Calculated properties

Compound  System  Functional  Remark  Average formation energy per adsorbate at a coverage of 0.6 nm⁻², relative to gas-phase CH4 and H2 [eV]  Average formation energy per adsorbate at a coverage of 1.3 nm⁻², relative to gas-phase CH4 and H2 [eV]  Average formation energy per adsorbate at a coverage of 1.9 nm⁻², relative to gas-phase CH4 and H2 [eV]  Average formation energy per adsorbate at a coverage of 2.5 nm⁻², relative to gas-phase CH4 and H2 [eV]  Average formation energy per adsorbate at a coverage of 3.1 nm⁻², relative to gas-phase CH4 and H2 [eV]  Average formation energy per adsorbate at a coverage of 4.4 nm⁻², relative to gas-phase CH4 and H2 [eV]
EtCp/Ru(0001)  1.59 nm² surface supercell  RPBE//rev-vdW-DF2  not checked against measurements  7.27  7.32  7.38  7.50  8.11  8.86